Calculated properties

At the HSE06 hybrid DFT level, VNbMo6 (Amm2) shows a calculated bandgap of 0.00 eV.
According to GGA-PBEsol, Sc2RuIn (P4/mmm) (at 4.5 GPa) has a DOS near EF (about ±0.2 eV) of 0.360 states/eV per atom and an avg. Fermi velocity vF of 5.423 10⁵ m/s.
At the DFT-LDA level, GeSi3 (R3m) (+0.8% biaxial strain in the (0001) plane) shows a total energy per atom referenced to zero strain of 1.683 meV/atom and a mean in-plane normal stress in the tension-positive convention of 1.612 GPa.
At the GGA-PBEsol level, YNbO4 (#13) (remark: without LO-TO splitting) shows a highest-frequency Γ mode without LO–TO splitting of 795 cm⁻¹. In experiments on YNbO4 (M fergusonite (monoclinic), C2/c), the highest zone-centre phonon is 832 cm⁻¹ (Raman-active modes only, Raman spectroscopy).
At the GGA-PBEsol level, Li2CaI4 (Cmmm) shows a V/N of 31.5 Å3/atom.
According to MVS, Pd2Si3 (#194) has a calculated bandgap of 0.00 eV.
At the HSE06 hybrid DFT level, CuAu-type CuInS2 shows a lowest zone-centre optic mode frequency (negative when imaginary) of 68.62 cm⁻¹.
At the AM05 level, SrFeOsO6 (#149) (remark: doubtful) shows a calculated bandgap of 0.00 eV.
According to PET-OMAD-S (machine-learned potential), NaSr2TlCl6 (R3) (remark: without LO-TO splitting) has a highest-frequency Γ mode without LO–TO splitting of 225 cm⁻¹.
At the PBEsol+DMFT level, ordered Mn2RuAl1.5Ga1.5 (#139) shows a maximum PM-phase persistent d-shell moment of 2.736 μ_B and an instantaneous d-shell moment (maximum over sites) of 3.080 μ_B.
According to HLE17, HfSnO4 (#65) (+1% biaxial strain parallel to (001), zero out-of-plane strain) has a calculated minimum direct band gap of 2.643 eV.
At the PET-MAD-S 1.6 (machine-learned potential) level, Hf5Pt3 (#115) shows a V/N of 18.5 Å3/atom.
According to GGA-PBEsol, Na2ThAs2 (#164) (with the lattice vectors of Na2ThP2) (remark: without LO-TO splitting) has a highest-frequency Γ mode without LO–TO splitting of 219 cm⁻¹.
At the r2SCAN meta-GGA level, HfZrLiAg (#99) shows a calculated bandgap of 0.00 eV.
At the HSE06 hybrid DFT level, K2Na2HfTe4 (#21) shows a calculated minimum direct band gap of 2.771 eV and an orientationally averaged effective hole mass (harmonic average) of 0.936 mₑ.
At the GGA-PBEsol level, TaIrRhZn (#119) shows a formation enthalpy of -0.58 eV/atom.
At the r2SCAN meta-GGA level, Ca3Sr3As4P2 (#189) shows a V/N of 27.8 Å3/atom.
At the PET-MAD-S 1.6 (machine-learned potential) level, Ag4Si (Cmmm) shows a Voigt–Reuss–Hill shear modulus of 27.06 GPa, an E_Hill of 73.40 GPa, a polycrystalline Poisson's ratio ν (Hill average) of 0.356, a longitudinal sound velocity vl (polycrystalline) of 3.771 km/s, a polycrystalline shear wave velocity of 1.782 km/s and a Debye temperature derived from elastic moduli of 228.2 K.
At the HSE12s level, BaPdZn2In (#44) (2 GPa) shows a DOS near EF (about ±0.2 eV) of 0.493 states/eV per atom.
At the OFR2 level, ordered Mg3Al0.5Ga0.5 (#123) shows a V/N of 19.9 Å3/atom.
At the AM05 level, Ag2HgBr2I2 (P1) (remark: without LO-TO splitting) shows a highest-frequency Γ mode without LO–TO splitting of 149 cm⁻¹.
At the GGA-PBEsol level, PbMgSeTe (#160) shows a lowest zone-centre optic mode frequency (negative when imaginary) of 64.04 cm⁻¹.
At the r2SCAN meta-GGA level, Lu3GaN (#221) (with the lattice vectors of Sc3GaN) shows a DOS near EF (about ±0.2 eV) of 0.287 states/eV per atom, a directionally averaged bare plasma frequency of 3.912 eV and a ρ0λ averaged over transport directions of 18.84 10⁻¹⁶ Ω m².
According to r2SCAN meta-GGA, ordered ZnSn0.5Si0.5As1.5P0.5 (#1) has a lowest zone-centre optic mode frequency (negative when imaginary) of 77.13 cm⁻¹.
According to DD-PBE0, CaZn2PI3 (#6) has a calculated bandgap of 3.80 eV.
According to PET-OMat-S (machine-learned potential), Sc3Cu2Zn (#123) has a lowest zone-centre optic mode frequency (negative when imaginary) of 100.1 cm⁻¹.
According to MACE-MPA-0 (machine-learned potential), ScZrCuZn (#99) has a V/N of 17.9 Å3/atom.
At the MS-PBEl level, CaAlSb (I4/mmm) shows a V/N of 26.0 Å3/atom.
At the GGA-PBEsol level, ordered Cd0.5Mg0.5S0.75Se0.25 (#160) shows a Debye temperature derived from elastic moduli of 243.9 K.
At the MACE-MPA-0 (machine-learned potential) level, Mg2GeTe4 (#121) shows a bulk modulus B0 of 22 GPa.
According to PET-OMAD-S (machine-learned potential), ordered Ta0.5Nb1.5Au3 (#38) has a polycrystalline shear wave velocity of 1.845 km/s and a Debye temperature derived from elastic moduli of 240.8 K.
At the HSE06 hybrid DFT level, Sr2PdAgN (#123) (remark: without LO-TO splitting) shows a highest-frequency Γ mode without LO–TO splitting of 568 cm⁻¹.